the study of a defect (r²SCAN, against HSE06's band edges) run on wurtzite-stannite Cu2MgSiS4, interstitial Hg finished: defect formation energy for a midgap Fermi level, minimized over the allowed atomic chemical potentials = 3.19 eV, energy to form the interstitial from its elemental reservoir at a mid-gap Fermi level = 3.19 eV
the study of a defect (r²SCAN, against HSE06's band edges, with one trapped carrier's self-interaction removed) run on ScGaO3 [P63cm], Ta on Sc's site finished: defect formation energy for a midgap Fermi level, minimized over the allowed atomic chemical potentials = -1.36 eV
the study of a defect (r²SCAN+rVV10, against HSE06's band edges) run on Cd4BeTe5 [I-4], Li on Cd's site finished: defect formation energy for a midgap Fermi level, minimized over the allowed atomic chemical potentials = -0.02 eV, defect formation energy at mid-gap on the lowest-energy site under the most favorable growth conditions = -0.02 eV
the study of a defect (r²SCAN, against HSE06's band edges) run on Zr3TiO8 [I-42m], Cr-on-Ti substitution finished: defect formation energy for a midgap Fermi level, minimized over the allowed atomic chemical potentials = 0.41 eV
the study of a defect (r²SCAN, against HSE06's band edges) run on Sr5Ga6O14 [P21/c], Si on Ga's site finished: defect formation energy for a midgap Fermi level, minimized over the allowed atomic chemical potentials = -0.25 eV
the study of a defect (r²SCAN, against HSE06's band edges) run on alpha-Bi2Mo3O12, Au-on-Bi substitution finished: defect formation energy for a midgap Fermi level, minimized over the allowed atomic chemical potentials = 2.82 eV
the study of a defect (r²SCAN+rVV10, against HSE06's band edges) run on CdIn4As4S [R3m], interstitial F finished: defect formation energy for a midgap Fermi level, minimized over the allowed atomic chemical potentials = 0.49 eV, energy to form the interstitial from its elemental reservoir at a mid-gap Fermi level = -3.05 eV
the study of a defect (r²SCAN+rVV10, against HSE06's band edges) run on Zn(N3)2 [P2_1/c], Na-on-Zn substitution finished: defect formation energy for a midgap Fermi level, minimized over the allowed atomic chemical potentials = -1.50 eV
the study of a defect (r²SCAN+rVV10, against HSE06's band edges) run on AgCuInGaTe4 [I-4], interstitial F finished: defect formation energy for a midgap Fermi level, minimized over the allowed atomic chemical potentials = 0.79 eV, energy to form the interstitial from its elemental reservoir at a mid-gap Fermi level = -2.76 eV
the study of a defect (r²SCAN+rVV10, against HSE06's band edges) run on Ag2In2Se3S [C2], Ge-on-Se substitution finished: defect formation energy for a midgap Fermi level, minimized over the allowed atomic chemical potentials = 2.84 eV
the study of a defect (r²SCAN, against HSE06's band edges) run on MgGeAs2 [I-42d], Ir-on-Ge substitution finished: defect formation energy for a midgap Fermi level, minimized over the allowed atomic chemical potentials = 3.11 eV
the study of a defect (r²SCAN, against HSE06's band edges) run on BeZnSi2As4 [I-4], Na-on-Zn substitution finished: defect formation energy for a midgap Fermi level, minimized over the allowed atomic chemical potentials = 1.51 eV, defect formation energy at mid-gap on the lowest-energy site under the most favorable growth conditions = 1.51 eV
the study of a defect (r²SCAN, against HSE06's band edges) run on Ag2CdSiS4 [Pmn21], Ni on Ag's site finished: defect formation energy for a midgap Fermi level, minimized over the allowed atomic chemical potentials = 0.74 eV
the study of a defect (r²SCAN, against HSE06's band edges) run on MgBeSn2P4 [I-4], interstitial Cu finished: defect formation energy for a midgap Fermi level, minimized over the allowed atomic chemical potentials = 1.11 eV, energy to form the interstitial from its elemental reservoir at a mid-gap Fermi level = 0.98 eV
the study of a defect (r²SCAN+rVV10, against HSE06's band edges) run on Sb8Se9S3 [P-1], interstitial Ni finished: defect formation energy for a midgap Fermi level, minimized over the allowed atomic chemical potentials = 1.00 eV, energy to form the interstitial from its elemental reservoir at a mid-gap Fermi level = 0.43 eV
the study of a defect (r²SCAN, against HSE06's band edges) run on Ca3Ta2O8 [I4_1/a], interstitial Zn finished: defect formation energy for a midgap Fermi level, minimized over the allowed atomic chemical potentials = 1.45 eV, energy to form the interstitial from its elemental reservoir at a mid-gap Fermi level = 1.45 eV